Relaxed structures from a DFT study of these cases:
- an N vacancy with added H near the interface of SiO2 on the polar faces of GaN
- an N vacancy near the interface of SiO2 on the polar faces of GaN

They can include metastable forms and reference structures, such as a clean host or a free molecule. Learned potentials proposed many of the starting structures, and made any amorphous part.

A periodic cell (Ga79H7N74O73Si33, charge +1, net moment 1 μB), relaxed in r2SCAN:
266
Lattice="11.4786 0 0 -0.4415 11.4701 0 0.483 -0.349 25.1699" pbc="T T T"
N 2.33 8.866 0.424
N 8.483 7.219 0.503
N 4.617 11.134 0.603
N 9.404 4.198 0.695
N 6.273 4.899 0.744
N 3.251 5.749 0.711
N 0.145 6.499 0.704
N 5.432 8.026 0.684
N 1.915 0.485 0.84
N 1.04 3.483 0.834
N 10.734 9.586 0.814
N 7.739 10.374 0.84
N 10.337 1.207 0.894
N 7.214 1.944 0.898
N 4.141 2.742 0.966
Ga 8.038 5.45 1.25
Ga 1.91 7.082 1.242
Ga 10.28 7.755 1.226
Ga 4.097 9.367 1.206
Ga 3.744 0.904 1.342
Ga 11.152 4.754 1.33
Ga 7.219 8.567 1.309
Ga 1.058 10.112 1.292
Ga 6.779 0.131 1.382
Ga 8.997 2.444 1.42
Ga 2.79 4.012 1.425
Ga 5.024 6.219 1.367
Ga 0.586 1.721 1.484
Ga 5.906 3.21 1.53
Ga 9.473 10.91 1.476
N 1.934 7.064 3.23
N 10.284 7.798 3.226
N 4.118 9.335 3.216
N 6.774 0.138 3.349
N 3.707 0.915 3.331
N 11.178 4.733 3.294
N 8.088 5.514 3.255
N 5.017 6.267 3.319
N 7.21 8.552 3.273
N 1.056 10.094 3.258
N 0.602 1.692 3.41
N 8.968 2.448 3.381
N 2.793 3.992 3.364
N 9.431 10.865 3.404
N 5.896 3.218 3.453
Ga 1.939 0.399 3.948
Ga 9.409 4.248 3.916
Ga 3.241 5.783 3.936
Ga 0.159 6.533 3.854
Ga 8.538 7.287 3.895
Ga 5.434 8.065 3.916
Ga 2.372 8.834 3.91
Ga 10.775 9.576 3.9
Ga 10.308 1.185 4.009
Ga 7.208 1.915 4.012
Ga 4.11 2.701 4.004
Ga 1.027 3.485 3.978
Ga 6.349 5.02 3.986
Ga 7.654 10.328 3.965
Ga 4.565 11.097 3.953
N 0.174 6.521 5.829
N 1.924 0.408 5.908
N 1.026 3.467 5.916
N 9.42 4.237 5.881
N 3.257 5.766 5.889
N 8.561 7.309 5.884
N 5.444 8.053 5.899
N 2.37 8.842 5.88
N 10.786 9.606 5.851
N 7.648 10.317 5.935
N 4.564 11.103 5.924
N 10.298 1.173 5.965
N 7.184 1.927 5.959
N 4.114 2.72 5.965
N 6.37 5.034 5.976
Ga 10.356 7.829 6.41
Ga 8.951 2.456 6.521
Ga 11.19 4.742 6.495
Ga 8.157 5.533 6.511
Ga 1.94 7.05 6.483
Ga 9.43 10.825 6.526
Ga 6.771 0.13 6.574
Ga 3.677 0.914 6.551
Ga 0.609 1.682 6.553
Ga 5.888 3.243 6.584
Ga 2.77 4.003 6.556
Ga 4.997 6.28 6.582
Ga 7.205 8.535 6.571
Ga 4.128 9.325 6.558
Ga 1.047 10.11 6.552
N 11.149 4.726 8.445
N 1.926 7.061 8.416
N 10.47 7.907 8.357
N 6.777 0.116 8.539
N 3.656 0.92 8.507
N 0.59 1.671 8.515
N 8.897 2.498 8.455
N 5.851 3.269 8.547
N 2.701 4.008 8.505
N 4.908 6.276 8.547
N 7.184 8.45 8.549
N 4.11 9.333 8.537
N 1.042 10.132 8.535
N 9.42 10.81 8.483
H 9.503 7.723 8.604
Ga 10.248 1.183 9.004
Ga 0.185 6.513 8.98
Ga 4.036 2.733 9.09
Ga 9.386 4.253 9.091
Ga 2.322 8.811 9.137
Ga 4.542 11.137 9.134
Ga 1.916 0.422 9.228
Ga 7.152 1.945 9.153
Ga 0.964 3.448 9.191
Ga 3.151 5.771 9.198
Ga 5.377 8.036 9.221
Ga 10.789 9.629 9.208
Ga 7.679 10.274 9.175
Ga 7.876 6.773 9.349
Ga 6.091 4.99 9.416
N 0.166 6.517 10.838
N 10.189 1.173 10.878
N 3.941 2.742 10.973
N 9.284 4.213 11.025
N 7.083 1.938 11.097
N 3.162 5.758 11.125
N 2.329 8.792 11.085
N 7.709 10.329 11.116
N 4.498 11.14 11.116
N 0.845 3.424 11.21
N 8.411 7.191 11.201
N 5.423 8.035 11.248
N 10.748 9.475 11.227
N 1.888 0.399 11.279
N 6.111 4.904 11.409
Ga 4.076 9.339 11.512
Ga 11.051 4.84 11.59
Ga 10.267 7.576 11.611
Ga 6.769 0.132 11.701
Ga 0.387 1.559 11.714
Ga 8.882 2.402 11.652
Ga 9.497 10.897 11.678
Ga 3.702 1.025 11.759
Ga 5.662 3.062 11.812
Ga 2.667 3.983 11.816
Ga 1.826 7.003 11.791
Ga 7.939 5.381 11.871
Ga 7.212 8.597 11.904
Ga 1.055 10.027 11.922
Ga 4.825 6.265 12.037
O 10.563 6.034 13.021
O 10.945 0.333 13.167
O 4.843 1.999 13.239
H 2.678 3.909 13.34
H 1.596 6.95 13.297
O 8.938 2.006 13.42
O 6.186 11.27 13.438
O 8.182 5.182 13.631
O 7.398 8.909 13.689
O 1.469 9.791 13.656
O 4.756 6.41 13.845
Si 9.809 0.931 14.249
Si 9.611 5.549 14.264
Si 7.065 10.334 14.407
O 8.49 11.112 14.715
Si 4.953 2.405 14.842
O 6.04 3.63 14.867
O 3.565 10.622 14.943
O 10.221 4.248 14.964
O 3.074 8.063 14.954
Si 2.364 9.515 14.957
Si 3.872 6.675 15.177
O 2.785 5.459 15.341
O 9.603 6.817 15.265
O 3.51 2.891 15.363
O 10.561 1.665 15.47
O 1 3.429 15.736
O 6.103 10.22 15.717
O 5.452 1.181 15.754
Si 10.905 3.179 15.96
Si 2.494 3.995 15.972
O 7.324 5.88 16.017
Si 4.739 11.062 15.983
Si 6.759 4.339 16.149
O 1.513 9.655 16.305
Si 8.496 6.956 16.429
O 4.728 6.795 16.583
O 8.185 8.537 16.64
O 7.91 3.341 16.68
O 10.484 9.9 16.853
O 5.607 4.452 17.289
O 10.341 3.34 17.483
Si 0.475 9.63 17.516
Si 9.007 9.665 17.486
O 4.21 10.798 17.484
O 2.649 4.099 17.55
O 8.083 10.981 17.669
Si 5.251 5.932 17.881
O 9.096 6.473 17.851
Si 8.802 3.215 18.041
O 0.525 8.189 18.281
O 0.881 10.818 18.556
O 6.59 6.434 18.691
O 8.537 1.83 18.805
Si 4.849 -0.162 19.012
Si 7.981 0.326 18.98
Si 2.735 4.866 18.951
O 4.065 5.8 18.965
O 9.366 9.212 19.007
O 6.391 0.29 19.131
O 8.345 4.37 19.09
Si 8.126 5.978 19.058
O 1.445 5.814 19.183
O 3.957 1.174 19.263
Si 0.987 7.317 19.573
O 2.856 3.663 20.002
O 4.006 10.069 20.001
Si 1.173 -0.135 20.093
O 2.273 8.046 20.224
O 1.638 1.396 20.335
Si 3.112 2.103 20.303
O 8.123 11.092 20.326
O 8.599 6.631 20.449
Si 9.408 10.119 20.36
O 10.67 11.116 20.511
O 11.229 7.168 20.631
Si 2.863 9.377 20.93
O 1.655 10.444 21.071
Si 9.768 7.381 21.283
O 9.45 8.961 21.474
O 3.988 2.197 21.657
O 5.372 0.044 22.324
O 3.266 8.932 22.449
Si 4.862 1.486 22.794
O 9.681 6.763 22.808
O 5.75 8.969 23.409
O 4.947 4.472 23.5
O 11.09 4.597 23.537
O 1.143 7.661 23.501
O 6.08 2.242 23.566
O 9.798 2.235 23.612
O 8.391 4.431 23.633
O 2.353 5.046 23.557
O 6.995 6.567 23.648
O 1.147 1.199 23.722
O 7.814 -0.235 23.798
O 4.3 6.916 23.793
O 8.337 8.64 23.838
Si 2.318 8.71 23.762
Ga 5.627 10.711 23.768
O 9.938 10.655 23.823
O 3.73 1.051 23.946
Ga 0.789 5.91 23.904
Si 8.551 7.053 23.927
O 1.676 10.211 23.872
Si 9.817 3.775 24.035
Ga 6.631 4.009 23.953
Ga 10.881 0.899 24.082
Si 3.804 5.387 24.079
Si 5.758 7.565 24.079
Si 2.343 0.293 24.246
Si 8.468 10.177 24.234
H 7.657 1.565 25.042
H 1.54 3.077 24.98
H 11.159 9.362 24.967
H 4.712 2.416 25.121

A periodic cell (Ga79H7N74O73Si33), relaxed in r2SCAN:
266
Lattice="11.4786 0 0 -0.4415 11.4701 0 0.483 -0.349 25.1699" pbc="T T T"
N 2.312 8.874 0.42
N 8.472 7.232 0.491
N 4.609 11.139 0.585
N 9.401 4.202 0.666
N 6.263 4.91 0.713
N 3.239 5.76 0.694
N 0.134 6.51 0.68
N 5.424 8.043 0.664
N 1.912 0.485 0.838
N 1.044 3.487 0.81
N 10.729 9.592 0.804
N 7.739 10.383 0.821
N 10.341 1.2 0.869
N 7.202 1.946 0.852
N 4.132 2.749 0.945
Ga 8.031 5.457 1.225
Ga 1.896 7.088 1.238
Ga 10.272 7.763 1.221
Ga 4.085 9.376 1.199
Ga 3.741 0.912 1.338
Ga 11.157 4.762 1.3
Ga 5.014 6.233 1.346
Ga 7.21 8.579 1.303
Ga 1.044 10.116 1.311
Ga 6.772 0.137 1.364
Ga 8.989 2.435 1.369
Ga 2.79 4.024 1.418
Ga 0.583 1.73 1.472
Ga 5.902 3.215 1.494
Ga 9.472 10.909 1.476
N 8.091 5.52 3.212
N 1.924 7.082 3.223
N 10.274 7.809 3.21
N 4.109 9.352 3.205
N 6.77 0.149 3.327
N 3.703 0.929 3.323
N 8.966 2.43 3.315
N 11.207 4.758 3.251
N 5.011 6.291 3.289
N 7.205 8.569 3.256
N 1.037 10.102 3.277
N 0.606 1.708 3.393
N 5.899 3.225 3.408
N 2.806 4.012 3.353
N 9.436 10.864 3.401
Ga 9.433 4.233 3.823
Ga 1.936 0.413 3.949
Ga 6.344 5.031 3.942
Ga 3.241 5.811 3.932
Ga 0.143 6.561 3.86
Ga 8.53 7.294 3.888
Ga 5.432 8.084 3.908
Ga 2.369 8.846 3.916
Ga 10.757 9.562 3.945
Ga 4.565 11.112 3.949
Ga 10.311 1.192 3.985
Ga 7.211 1.931 3.981
Ga 4.124 2.718 3.994
Ga 1.038 3.502 3.96
Ga 7.651 10.344 3.96
N 9.502 4.182 5.725
N 0.149 6.578 5.837
N 1.926 0.423 5.907
N 10.323 1.172 5.936
N 7.198 1.956 5.926
N 1.064 3.485 5.898
N 6.354 5.055 5.896
N 3.259 5.816 5.885
N 8.522 7.31 5.851
N 5.443 8.092 5.883
N 2.371 8.863 5.882
N 10.755 9.575 5.911
N 7.648 10.354 5.921
N 4.57 11.132 5.917
N 4.143 2.746 5.951
Ga 11.226 4.777 6.422
Ga 8.171 5.485 6.425
Ga 3.687 0.948 6.542
Ga 0.616 1.705 6.545
Ga 8.978 2.447 6.463
Ga 2.807 4.04 6.533
Ga 1.919 7.079 6.507
Ga 1.035 10.117 6.546
Ga 9.424 10.854 6.539
Ga 6.776 0.173 6.571
Ga 5.921 3.289 6.582
Ga 5.024 6.314 6.57
Ga 10.263 7.804 6.555
Ga 7.206 8.57 6.565
Ga 4.13 9.354 6.564
N 8.939 2.575 8.439
Ga 9.184 4.536 8.358
N 11.129 4.797 8.4
N 1.889 7.095 8.448
N 6.782 0.223 8.534
N 3.674 0.989 8.496
N 0.605 1.724 8.516
N 5.926 3.388 8.546
N 2.74 4.076 8.469
N 4.986 6.338 8.537
N 10.16 7.802 8.532
N 7.183 8.598 8.537
N 4.117 9.383 8.541
N 1.01 10.143 8.517
N 9.415 10.91 8.492
Ga 10.257 1.276 9.049
Ga 0.112 6.572 9.04
Ga 4.103 2.83 9.064
Ga 0.973 3.551 9.1
Ga 2.323 8.852 9.135
Ga 10.714 9.613 9.142
Ga 4.56 11.2 9.122
Ga 1.935 0.446 9.176
Ga 7.195 2.047 9.168
Ga 3.213 5.835 9.175
Ga 5.438 8.092 9.215
Ga 7.67 10.386 9.178
Ga 8.32 7.182 9.306
Ga 6.35 5.192 9.395
H 9.42 3.93 10.303
N 4.021 2.825 10.944
N 10.254 1.254 10.967
N 0.148 6.577 10.952
N 7.144 1.996 11.132
N 0.952 3.535 11.083
N 3.211 5.843 11.099
N 2.351 8.861 11.081
N 10.799 9.613 11.137
N 7.724 10.406 11.125
N 4.53 11.205 11.097
N 1.95 0.468 11.271
N 9.37 4.19 11.284
N 8.505 7.335 11.317
N 5.46 8.102 11.253
N 6.2 5.012 11.421
Ga 0.528 1.721 11.472
Ga 10.313 7.808 11.493
Ga 4.107 9.402 11.484
Ga 6.784 0.189 11.737
Ga 3.768 1.113 11.74
Ga 11.159 4.854 11.707
Ga 9.508 10.944 11.719
Ga 5.73 3.168 11.786
Ga 2.743 4.068 11.763
Ga 1.873 7.068 11.813
Ga 8.906 2.386 11.86
Ga 8.015 5.509 11.884
Ga 7.23 8.682 11.947
Ga 1.072 10.102 11.903
Ga 4.872 6.331 12.031
O 4.858 2.034 13.208
O 10.707 -0.021 13.331
H 2.684 3.958 13.284
H 1.717 6.993 13.319
O 11.038 5.473 13.395
O 6.126 11.255 13.459
O 8.879 1.865 13.572
O 8.371 5.214 13.605
O 1.381 9.697 13.633
O 7.336 8.926 13.742
O 4.702 6.402 13.848
Si 9.726 0.749 14.392
Si 9.775 5.353 14.377
Si 6.942 10.315 14.486
Si 4.915 2.397 14.823
O 6.06 3.564 14.902
Si 2.269 9.473 14.948
O 3.409 10.643 14.929
O 3.055 8.061 15.031
O 8.281 11.096 15.008
Si 3.834 6.65 15.193
O 3.452 2.902 15.287
O 9.939 4.058 15.308
O 9.717 6.689 15.32
O 2.722 5.45 15.368
O 10.601 1.496 15.537
O 5.34 1.151 15.747
O 5.905 10.14 15.731
O 0.912 3.412 15.796
Si 2.427 3.968 15.959
O 7.394 5.729 16.046
Si 4.584 11.043 15.981
Si 10.847 3.004 16.098
Si 6.78 4.216 16.213
O 1.397 9.612 16.284
Si 8.562 6.822 16.438
O 4.722 6.718 16.59
O 8.176 8.396 16.64
O 7.838 3.157 16.817
O 10.391 9.878 16.89
O 5.592 4.373 17.312
O 2.665 4.012 17.534
Si 0.393 9.608 17.518
Si 8.918 9.569 17.498
O 4.05 10.794 17.483
O 10.317 3.062 17.65
O 7.947 10.845 17.736
Si 5.238 5.853 17.887
O 9.112 6.362 17.894
Si 8.756 3.052 18.159
O 0.468 8.18 18.308
O 0.824 10.809 18.54
O 6.583 6.34 18.705
Si 2.7 4.806 18.922
Si 4.723 -0.193 19.01
O 8.44 1.692 18.955
O 4.045 5.718 18.971
O 9.29 9.104 19.017
Si 7.865 0.19 19.051
O 1.412 5.773 19.085
Si 8.117 5.879 19.083
O 6.274 0.193 19.163
O 8.334 4.269 19.159
O 3.872 1.167 19.263
Si 0.948 7.252 19.549
O 2.733 3.621 20.005
O 3.86 10.05 19.999
Si 1.075 -0.192 20.087
O 2.239 7.944 20.234
Si 3.03 2.071 20.32
O 1.581 1.316 20.397
Si 9.338 10.027 20.356
O 7.994 10.918 20.385
O 10.549 11.098 20.442
O 8.573 6.553 20.475
O 11.21 7.047 20.622
Si 2.755 9.311 20.928
O 1.483 10.305 21.056
Si 9.761 7.301 21.282
O 9.491 8.888 21.474
O 3.938 2.189 21.653
O 5.355 0.046 22.302
O 3.217 8.917 22.441
Si 4.841 1.485 22.774
O 9.675 6.731 22.825
O 5.734 8.973 23.376
O 6.062 2.249 23.53
O 4.929 4.478 23.481
O 11.089 4.584 23.508
O 2.34 5.07 23.533
O 1.101 7.675 23.501
O 9.8 2.227 23.593
O 8.378 4.408 23.602
O 6.988 6.574 23.638
O 1.151 1.207 23.711
Ga 5.615 10.714 23.747
O 7.803 -0.234 23.777
O 4.293 6.924 23.78
O 8.327 8.65 23.811
Si 2.283 8.714 23.768
O 9.93 10.657 23.787
O 3.727 1.044 23.941
Ga 6.616 4.014 23.93
Ga 0.767 5.916 23.886
Si 8.541 7.066 23.925
O 1.657 10.22 23.865
Si 9.81 3.771 24.009
Ga 10.886 0.894 24.063
Si 3.791 5.398 24.064
Si 5.75 7.576 24.062
Si 2.338 0.295 24.248
Si 8.463 10.185 24.216
H 7.637 1.556 24.996
H 1.551 3.074 24.957
H 11.161 9.368 24.958
H 4.688 2.419 25.099

A periodic cell (Ga79H7N74O73Si33), relaxed in r2SCAN:
266
Lattice="11.4786 0 0 -0.4415 11.4701 0 0.483 -0.349 25.1699" pbc="T T T"
N 2.3 8.832 0.426
N 8.461 7.185 0.493
N 4.59 11.091 0.577
N 9.383 4.168 0.676
N 6.25 4.869 0.729
N 3.226 5.725 0.705
N 0.117 6.47 0.698
N 5.414 7.995 0.674
N 1.885 0.444 0.832
N 1.014 3.454 0.818
N 10.708 9.54 0.814
N 7.724 10.329 0.823
N 10.318 1.165 0.876
N 7.188 1.908 0.869
N 4.11 2.711 0.95
Ga 8.016 5.417 1.249
Ga 10.248 7.715 1.25
Ga 4.072 9.329 1.204
Ga 6.757 0.09 1.349
Ga 3.719 0.866 1.317
Ga 11.128 4.726 1.332
Ga 1.878 7.047 1.255
Ga 7.202 8.524 1.319
Ga 1.024 10.072 1.308
Ga 8.976 2.408 1.389
Ga 2.762 3.988 1.415
Ga 5.001 6.188 1.367
Ga 0.563 1.692 1.473
Ga 5.881 3.176 1.509
Ga 9.456 10.868 1.473
N 8.062 5.474 3.236
N 1.896 7.031 3.241
N 10.237 7.752 3.244
N 4.087 9.298 3.209
N 6.747 0.092 3.308
N 3.674 0.87 3.299
N 8.952 2.408 3.334
N 2.766 3.975 3.347
N 11.159 4.716 3.284
N 4.994 6.238 3.313
N 7.193 8.507 3.277
N 1.01 10.049 3.272
N 0.584 1.668 3.392
N 5.868 3.18 3.426
N 9.417 10.822 3.397
Ga 1.906 0.36 3.935
Ga 9.388 4.211 3.903
Ga 3.219 5.763 3.945
Ga 0.116 6.511 3.897
Ga 5.412 8.035 3.92
Ga 2.342 8.798 3.92
Ga 10.73 9.513 3.945
Ga 7.633 10.295 3.947
Ga 4.54 11.065 3.933
Ga 10.289 1.151 3.986
Ga 7.197 1.87 3.953
Ga 4.07 2.662 3.956
Ga 1 3.465 3.971
Ga 6.333 4.986 3.986
Ga 8.5 7.222 3.958
N 9.426 4.179 5.819
N 1.884 0.362 5.888
N 10.293 1.136 5.928
N 7.183 1.876 5.882
N 4.053 2.673 5.901
N 1.011 3.454 5.902
N 3.24 5.767 5.9
N 0.118 6.523 5.875
N 8.48 7.21 5.94
N 5.42 8.04 5.899
N 2.34 8.812 5.886
N 10.724 9.521 5.909
N 7.628 10.305 5.902
N 4.536 11.081 5.902
N 6.336 4.974 5.951
Ga 5.849 3.16 6.428
Ga 6.749 0.111 6.543
Ga 3.634 0.88 6.524
Ga 0.592 1.664 6.525
Ga 8.945 2.422 6.475
Ga 2.756 3.994 6.531
Ga 11.159 4.723 6.498
Ga 1.894 7.027 6.52
Ga 1 10.066 6.548
Ga 9.401 10.812 6.52
Ga 5.011 6.254 6.581
Ga 10.23 7.756 6.568
Ga 7.188 8.532 6.566
Ga 4.098 9.307 6.552
Ga 8.139 5.377 6.696
N 8.906 2.456 8.402
N 5.774 3.076 8.375
N 11.133 4.747 8.444
N 6.732 0.176 8.506
N 3.605 0.911 8.48
N 0.598 1.684 8.479
N 2.71 4.041 8.472
N 1.885 7.055 8.462
N 7.151 8.673 8.526
N 4.071 9.367 8.532
N 0.984 10.1 8.523
N 9.409 10.855 8.471
H 5.923 4.058 8.587
N 4.98 6.322 8.559
N 10.154 7.786 8.555
Ga 9.257 4.325 8.913
Ga 10.262 1.22 8.981
Ga 3.979 2.725 9.047
Ga 0.105 6.535 9.049
Ga 7.182 1.961 9.112
Ga 0.952 3.481 9.141
Ga 2.295 8.815 9.146
Ga 4.518 11.175 9.119
Ga 1.878 0.408 9.203
Ga 3.206 5.79 9.198
Ga 5.41 8.151 9.197
Ga 10.707 9.591 9.155
Ga 7.654 10.419 9.165
Ga 8.361 7.365 9.347
Ga 6.536 5.776 9.617
N 10.212 1.276 10.856
N 3.987 2.83 10.922
N 9.29 4.322 10.909
N 0.148 6.592 10.954
N 7.112 2.035 11.057
N 0.894 3.466 11.123
N 3.192 5.823 11.127
N 2.344 8.85 11.092
N 7.717 10.446 11.123
N 4.52 11.212 11.104
N 10.8 9.647 11.178
N 1.931 0.474 11.264
N 5.456 8.118 11.256
N 6.218 5.06 11.421
N 8.54 7.403 11.383
Ga 4.092 9.408 11.499
Ga 8.913 2.533 11.612
Ga 11.066 4.828 11.58
Ga 10.349 7.833 11.554
Ga 6.778 0.245 11.704
Ga 3.744 1.124 11.736
Ga 0.425 1.638 11.661
Ga 5.709 3.204 11.713
Ga 9.512 11.017 11.653
Ga 2.677 4.04 11.778
Ga 1.853 7.052 11.83
Ga 8.079 5.528 11.872
Ga 1.099 10.123 11.911
Ga 7.23 8.725 11.958
Ga 4.848 6.34 12.051
O 10.969 0.379 13.145
O 4.865 2.107 13.186
H 2.666 3.936 13.299
O 11 5.402 13.302
H 1.685 7.039 13.34
O 9.04 2.126 13.391
O 6.63 -0.024 13.455
O 8.374 5.146 13.583
O 7.31 9.043 13.737
O 1.456 9.8 13.653
O 4.759 6.404 13.861
Si 9.855 1.009 14.224
Si 9.777 5.377 14.332
Si 7.042 10.486 14.423
O 8.488 11.226 14.706
Si 4.941 2.48 14.797
O 6.095 3.636 14.878
Si 2.369 9.539 14.944
O 3.545 10.673 14.922
O 3.137 8.117 14.968
Si 3.887 6.704 15.192
O 9.704 6.781 15.187
O 3.483 2.991 15.27
O 9.981 4.216 15.412
O 2.752 5.536 15.388
O 10.641 1.654 15.474
O 6.097 10.363 15.744
O 5.353 1.258 15.756
O 0.957 3.515 15.83
Si 2.478 4.049 15.971
O 7.431 5.799 16.007
Si 4.691 11.138 15.982
Si 10.896 3.121 16.124
Si 6.825 4.283 16.184
O 1.522 9.648 16.3
Si 8.611 6.889 16.375
O 4.77 6.798 16.587
O 8.255 8.468 16.617
O 7.881 3.217 16.79
O 10.501 9.888 16.87
O 5.647 4.447 17.292
O 2.747 4.071 17.542
Si 0.496 9.619 17.517
Si 9.027 9.609 17.489
O 4.144 10.827 17.47
O 10.36 3.094 17.669
O 8.099 10.923 17.704
O 9.176 6.409 17.824
Si 5.3 5.926 17.874
Si 8.788 3.107 18.141
O 0.551 8.183 18.294
O 0.908 10.811 18.551
O 6.652 6.425 18.663
O 8.459 1.755 18.944
Si 2.791 4.85 18.937
Si 4.812 -0.193 19.011
Si 7.959 0.228 19.026
O 4.12 5.787 18.971
Si 8.182 5.947 19.029
O 9.384 9.143 19.009
O 6.37 0.169 19.141
O 8.373 4.337 19.124
O 1.49 5.794 19.129
O 3.97 1.169 19.284
Si 1.007 7.276 19.564
O 2.867 3.652 20.002
O 3.948 10.042 19.991
Si 1.161 -0.152 20.086
O 1.639 1.374 20.341
Si 3.109 2.092 20.313
O 2.276 7.997 20.254
O 8.631 6.613 20.424
Si 9.424 10.057 20.358
O 8.093 10.965 20.361
O 10.645 11.113 20.462
O 11.257 7.076 20.622
Si 2.829 9.348 20.945
O 1.604 10.398 21.076
Si 9.803 7.325 21.28
O 9.544 8.913 21.477
O 3.964 2.181 21.679
O 5.363 0.017 22.306
O 3.246 8.925 22.466
Si 4.843 1.449 22.797
O 9.676 6.713 22.804
O 5.747 8.926 23.38
O 4.924 4.445 23.495
O 11.075 4.557 23.519
O 1.126 7.622 23.486
O 6.055 2.211 23.569
O 9.785 2.2 23.598
O 8.371 4.387 23.61
O 2.333 5.019 23.551
O 6.983 6.531 23.64
O 1.131 1.165 23.704
Ga 5.604 10.664 23.749
O 7.792 -0.279 23.789
O 4.283 6.888 23.784
O 8.332 8.605 23.801
Si 2.288 8.678 23.772
O 9.917 10.622 23.8
O 3.712 0.987 23.939
Ga 6.611 3.984 23.949
Ga 0.765 5.875 23.906
Si 8.54 7.02 23.918
O 1.625 10.169 23.871
Si 9.799 3.741 24.022
Ga 10.865 0.862 24.072
Si 3.783 5.361 24.077
Si 5.745 7.53 24.07
Si 2.313 0.248 24.242
Si 8.452 10.137 24.221
H 7.625 1.532 25.013
H 1.51 3.052 24.965
H 11.14 9.304 24.966
H 4.68 2.393 25.105
